monoclinic ordered PbMg0.5Cd0.5SnSe3 (space group C2) by DFT (PBEsol) (remark: doubtful: it relaxed to a cell whose proportions differ from the given one's by over 8%) => optical absorption threshold at 10 per micron 1.214 eV, optical reflectivity at a wavelength of 589 nm 55.32 %, n at 589 nm 5.335, Im(ñ) at 589 nm 2.763, n at 193 nm 1.293, Im(ñ) at 193 nm 1.868
monoclinic ZnLi2GeS4 (space group C2) by DFT (PBEsol) => optical absorption threshold at 10 per micron 3.138 eV, optical reflectivity at a wavelength of 589 nm 19.51 %, n at 589 nm 2.582, Im(ñ) at 589 nm 0.000, n at 193 nm 2.292, Im(ñ) at 193 nm 1.722
orthorhombic TiZnCu2S4 (space group Pmn2_1) by HSE06 hybrid DFT => optical absorption threshold at 10 per micron 2.554 eV, optical reflectivity at a wavelength of 589 nm 26.49 %, n at 589 nm 3.121, Im(ñ) at 589 nm 0.003, n at 193 nm 2.356, Im(ñ) at 193 nm 1.390
triclinic Na2Te2AsPO10 (space group P1) by DFT (PBEsol) => optical absorption threshold at 10 per micron 3.769 eV, optical reflectivity at a wavelength of 589 nm 12.47 %, n at 589 nm 2.092, Im(ñ) at 589 nm 0.000, n at 193 nm 1.699, Im(ñ) at 193 nm 1.148
Ba3PdO4 (space group I4/mmm) by TASK => optical absorption threshold at 10 per micron 3.805 eV, optical reflectivity at a wavelength of 589 nm 14.23 %, n at 589 nm 2.211, Im(ñ) at 589 nm 0.000, n at 193 nm 1.779, Im(ñ) at 193 nm 0.939
triclinic SnHfLi4Na4O8 (space group P-1) by mBEEF => optical absorption threshold at 10 per micron 4.658 eV, optical reflectivity at a wavelength of 589 nm 7.851 %, n at 589 nm 1.779, Im(ñ) at 589 nm 0.000, n at 193 nm 2.015, Im(ñ) at 193 nm 0.463
monoclinic AlKS2 (space group C2/c) by MVS => optical absorption threshold at 10 per micron 5.541 eV, optical reflectivity at a wavelength of 589 nm 9.487 %, n at 589 nm 1.890, Im(ñ) at 589 nm 0.000, n at 193 nm 2.791, Im(ñ) at 193 nm 0.750
orthorhombic CdSrH4F8 (space group F222) by r2SCAN meta-GGA => optical absorption threshold at 10 per micron 7.544 eV, optical reflectivity at a wavelength of 589 nm 3.020 %, n at 589 nm 1.421, Im(ñ) at 589 nm 0.000, n at 193 nm 1.545, Im(ñ) at 193 nm 0.000
cubic Mg2NH (space group Fd-3m) by r2SCAN meta-GGA => optical absorption threshold at 10 per micron 3.458 eV, optical reflectivity at a wavelength of 589 nm 17.06 %, n at 589 nm 2.404, Im(ñ) at 589 nm 0.085, n at 193 nm 1.852, Im(ñ) at 193 nm 1.485
BaAl2O4 (space group P21/m) by mBJ => optical absorption threshold at 10 per micron 6.684 eV, optical reflectivity at a wavelength of 589 nm 7.520 %, n at 589 nm 1.756, Im(ñ) at 589 nm 0.000, n at 193 nm 2.085, Im(ñ) at 193 nm 0.086 [observed: BaAl2O4 (P63): refractive index = 1.683 (at 589 nm)]
monoclinic AlScGaIn3P6 (space group C2) by HSE06 hybrid DFT => optical absorption threshold at 10 per micron 3.065 eV, optical reflectivity at a wavelength of 589 nm 26.78 %, n at 589 nm 3.145, Im(ñ) at 589 nm 0.000, n at 193 nm 2.076, Im(ñ) at 193 nm 2.313
tetragonal ordered MgS0.75Te0.25 (space group P-4m2) by HLE16 => optical absorption threshold at 10 per micron 5.105 eV, optical reflectivity at a wavelength of 589 nm 11.04 %, n at 589 nm 1.995, Im(ñ) at 589 nm 0.000, n at 193 nm 2.712, Im(ñ) at 193 nm 1.471